Computed values

PBEsol predicts that monoclinic Ag2CeYSe4 in C2/m (at the lattice parameters of Na2CeYSe4) has an average distance from each atom to its closest neighbor of 2.695 angstrom and an average of the 6 shortest interatomic distances from the Ag site of 3.070 angstrom.
PBE+D3(BJ) predicts that trigonal HfPtSSe3 in P3m1 (sheared by +4.5% between the [11-20] and [0001] axes) has an average distance from each atom to its closest neighbor of 2.547 angstrom, a shortest Se nearest-neighbour distance of 2.504 angstrom and a longest center-to-vertex distance in the Se coordination polyhedron of 2.685 angstrom.